compound  symmetry  system  method  result
KAuO2  Pmmm  -  r²SCAN  formation energy per atom -0.91 eV/atom
Ba2OTe  P4/nmm  -  AFQMC on cohesion (with the RPA's size correction)  atomisation energy per atom calculated with AFQMC 4.66 eV/atom; ratio of the correlation contribution to the total cohesive energy 34 %
tetragonal Mn₃Ge₅  P4̄n2, tetragonal  -  r²SCAN  B0 69 GPa
cubic indium monobismuthide  Fm3̄m, cubic  -  r²SCAN+rVV10  net magnetization 0.00 μB per atom
hexagonal CoOs₃  P6̄m2, hexagonal  -  r²SCAN  largest atom-resolved magnetic moment 1.72 μ_B; magnetic polarization J 0.36 T; Fermi-level spin polarization magnitude 13 %; energy change from FM to the most stable non-FM ordering 23.8 meV per magnetic atom
rhombohedral Li₃Al₂  R3̄m, rhombohedral  -  r²SCAN  atomic volume 16.2 Å³ per atom
tetragonal Cu₂Au₅  I4/mmm, tetragonal  (105) facet  r²SCAN  specific surface energy 1.08 J/m^2
tetragonal Cs₃Te₂₂  I4/m, tetragonal  -  r²SCAN  B0 16 GPa